Simulation summary

| Crystal | Space group | System | Functional | Remark | Surface energy [J/m²] |
|---|---|---|---|---|---|
| Au3Cu2Zn3 | P-62m | (10-10) surface, 12.1 Å film | PBEsol | - | 1.2 |
| RuRh2Pt6 | C2/m | (010) surface plane, slab thickness = 5.8 Å | optPBE-vdW | doubtful: it includes the strain energy of another functional's geometry | 2.2 |
| CsMoO3 | P21/m | (110) surface plane, slab thickness = 8.0 Å | PBEsol | - | 0.3 |
| CaLaCo4Ge4 | P4/mmm | (101) surface plane, slab thickness = 3.7 Å | r2SCAN+rVV10 | doubtful: it includes the strain energy of another functional's geometry | 1.7 |
| MnFe2Ni | I4/mmm | (100) surface plane, slab thickness = 3.5 Å | PBEsol | - | 2.9 |
| YScSi | I4/mmm | (100) surface plane, slab thickness = 8.3 Å | rMS-RPBEl | doubtful: it includes the strain energy of another functional's geometry | 1.3 |
| Au3Sn4 | C2/m | (100) surface, 3.8 Å film | PBEsol | - | 0.8 |
| Ba2PtAuAl4 | Amm2 | (010) surface plane, slab thickness = 10.7 Å | r2SCAN+SOC | doubtful: it includes the strain energy of another functional's geometry | 1.1 |
| AuZn5 | P21/m | (010) surface plane, slab thickness = 16.0 Å | PBEsol | - | 1.1 |
| NbNi3 | R-3m | (0001) surface plane, slab thickness = 6.4 Å | PET-OMat-S (machine-learned potential) | - | 2.0 |
| TiTaMo4 | Cmmm | (100) surface plane, slab thickness = 4.4 Å | EAM (force field) | - | 2.0 |
| HfSi2C3 | Imm2 | (100) surface plane, slab thickness = 6.4 Å | PBEsol | - | 2.1 |
| CsCuF3 | P4/mbm | (101) surface plane, slab thickness = 10.0 Å | r2SCAN | - | 0.4 |
| YAuCuSi2 | I-4m2 | (100) surface plane, slab thickness = 6.1 Å | r2SCAN | - | 1.5 |
| Ni2CuAl2 | R3m | (11-20) surface, 8.0 Å film | r2SCAN | - | 1.7 |
| ScBi2S4Cl | C2/m | (010) surface, 5.9 Å film | HSE06 | - | 0.7 |